First-principles data

1. Fe7Mn in I4/mmm: r2SCAN (remark: metallic, and in good metals electrons carry most of the heat) K/G 2.22, longitudinal wave velocity 5.77 km/s, transverse sound velocity 3.06 km/s, average elastic wave velocity v_m 3.42 km/s, T_Debye 443 K, κ_L,min 1.3 W/m·K
2. InIr2Mg2 in Immm: r2SCAN (remark: metallic, and in good metals electrons carry most of the heat) K/G 2.62, longitudinal wave velocity 4.18 km/s, transverse sound velocity 2.10 km/s, average elastic wave velocity v_m 2.36 km/s, T_Debye 267 K, κ_L,min 0.68 W/m·K
3. Al6Ga2Co in Immm: r2SCAN (remark: metallic, and in good metals electrons carry most of the heat) K/G 1.84, longitudinal wave velocity 6.27 km/s, transverse sound velocity 3.52 km/s, average elastic wave velocity v_m 3.92 km/s, T_Debye 454 K, κ_L,min 1.1 W/m·K
4. Zn4MgSr5 in P4/mmm: r2SCAN (remark: metallic, and in good metals electrons carry most of the heat) K/G 1.51, longitudinal wave velocity 3.54 km/s, transverse sound velocity 2.10 km/s, average elastic wave velocity v_m 2.32 km/s, T_Debye 221 K, κ_L,min 0.44 W/m·K
5. SbO(PO4) in P212121: r2SCAN K/G 1.36, longitudinal wave velocity 6.22 km/s, transverse sound velocity 3.79 km/s, average elastic wave velocity v_m 4.18 km/s, T_Debye 526 K, κ_L,min 1.4 W/m·K
6. IrNiZr2 in Pmn2_1: r2SCAN (remark: metallic, and in good metals electrons carry most of the heat) K/G 4.29, longitudinal wave velocity 4.58 km/s, transverse sound velocity 1.93 km/s, average elastic wave velocity v_m 2.18 km/s, T_Debye 250 K, κ_L,min 0.69 W/m·K
7. La8O8Te3Se in P4/mmm: r2SCAN K/G 2.88, longitudinal wave velocity 4.07 km/s, transverse sound velocity 1.98 km/s, average elastic wave velocity v_m 2.23 km/s, T_Debye 236 K, κ_L,min 0.57 W/m·K
8. Na2In2GeS6 in Cc: r2SCAN+rVV10 K/G 2.40, longitudinal wave velocity 3.47 km/s, transverse sound velocity 1.79 km/s, average elastic wave velocity v_m 2.01 km/s, T_Debye 205 K, κ_L,min 0.46 W/m·K
9. SnAuAg2Te4 in I-42m: r2SCAN+rVV10 (remark: metallic, and in good metals electrons carry most of the heat) K/G 4.80, longitudinal wave velocity 3.08 km/s, transverse sound velocity 1.24 km/s, average elastic wave velocity v_m 1.41 km/s, T_Debye 132 K, κ_L,min 0.31 W/m·K
10. Bi2MoO6 in Pca21: r2SCAN K/G 1.00, longitudinal wave velocity 3.64 km/s, transverse sound velocity 2.38 km/s, average elastic wave velocity v_m 2.61 km/s, T_Debye 323 K, κ_L,min 0.81 W/m·K
11. SnRh2As in P2_1/m: r2SCAN (remark: metallic, and in good metals electrons carry most of the heat) K/G 2.19, longitudinal wave velocity 5.08 km/s, transverse sound velocity 2.71 km/s, average elastic wave velocity v_m 3.02 km/s, T_Debye 350 K, κ_L,min 0.88 W/m·K
12. C11H21O2P in P-1: r2SCAN+rVV10 K/G 2.02, longitudinal wave velocity 3.75 km/s, transverse sound velocity 2.05 km/s, average elastic wave velocity v_m 2.28 km/s, T_Debye 336 K, κ_L,min 1.1 W/m·K
13. Ga2In3Mg4 in C2/m: r2SCAN (remark: metallic, and in good metals electrons carry most of the heat) K/G 2.72, longitudinal wave velocity 3.88 km/s, transverse sound velocity 1.93 km/s, average elastic wave velocity v_m 2.16 km/s, T_Debye 230 K, κ_L,min 0.55 W/m·K
14. PdZr2Sc in I4/mmm: r2SCAN (remark: metallic, and in good metals electrons carry most of the heat) K/G 2.30, longitudinal wave velocity 4.86 km/s, transverse sound velocity 2.55 km/s, average elastic wave velocity v_m 2.85 km/s, T_Debye 309 K, κ_L,min 0.74 W/m·K
15. Cr5S8 in C2/m: r2SCAN (remark: metallic, and in good metals electrons carry most of the heat) K/G 1.55, longitudinal wave velocity 5.85 km/s, transverse sound velocity 3.45 km/s, average elastic wave velocity v_m 3.82 km/s, T_Debye 439 K, κ_L,min 1.1 W/m·K
16. Al2GaNi3 in P4/mmm: r2SCAN (remark: metallic, and in good metals electrons carry most of the heat) K/G 2.43, longitudinal wave velocity 6.26 km/s, transverse sound velocity 3.23 km/s, average elastic wave velocity v_m 3.61 km/s, T_Debye 473 K, κ_L,min 1.4 W/m·K
17. Ga4NiTb in Cmcm: r2SCAN (remark: metallic, and in good metals electrons carry most of the heat) K/G 1.85, longitudinal wave velocity 4.56 km/s, transverse sound velocity 2.56 km/s, average elastic wave velocity v_m 2.85 km/s, T_Debye 331 K, κ_L,min 0.82 W/m·K
18. CuNiCa in Cm: r2SCAN (remark: metallic, and in good metals electrons carry most of the heat) K/G 2.38, longitudinal wave velocity 4.79 km/s, transverse sound velocity 2.49 km/s, average elastic wave velocity v_m 2.78 km/s, T_Debye 322 K, κ_L,min 0.82 W/m·K
19. Pd3CoLa4 in Pmm2: r2SCAN (remark: metallic, and in good metals electrons carry most of the heat) K/G 3.39, longitudinal wave velocity 3.34 km/s, transverse sound velocity 1.53 km/s, average elastic wave velocity v_m 1.73 km/s, T_Debye 176 K, κ_L,min 0.42 W/m·K
20. Tb2MnGa6 in Fm-3m: r2SCAN (remark: metallic, and in good metals electrons carry most of the heat) K/G 1.85, longitudinal wave velocity 4.28 km/s, transverse sound velocity 2.40 km/s, average elastic wave velocity v_m 2.67 km/s, T_Debye 301 K, κ_L,min 0.72 W/m·K
21. YSc4Ru5 in P4/mmm: r2SCAN (remark: metallic, and in good metals electrons carry most of the heat) K/G 2.66, longitudinal wave velocity 5.33 km/s, transverse sound velocity 2.66 km/s, average elastic wave velocity v_m 2.99 km/s, T_Debye 347 K, κ_L,min 0.90 W/m·K
22. Ga4InCo5 in P4/mmm: r2SCAN (remark: metallic, and in good metals electrons carry most of the heat) K/G 1.79, longitudinal wave velocity 5.47 km/s, transverse sound velocity 3.09 km/s, average elastic wave velocity v_m 3.44 km/s, T_Debye 443 K, κ_L,min 1.2 W/m·K
23. BiCa2F in P2_1/c: r2SCAN+rVV10 K/G 1.77, longitudinal wave velocity 3.95 km/s, transverse sound velocity 2.24 km/s, average elastic wave velocity v_m 2.49 km/s, T_Debye 251 K, κ_L,min 0.54 W/m·K
24. CoTbC in P4_2/mmc: r2SCAN (remark: metallic, and in good metals electrons carry most of the heat) K/G 2.06, longitudinal wave velocity 5.22 km/s, transverse sound velocity 2.83 km/s, average elastic wave velocity v_m 3.16 km/s, T_Debye 378 K, κ_L,min 0.98 W/m·K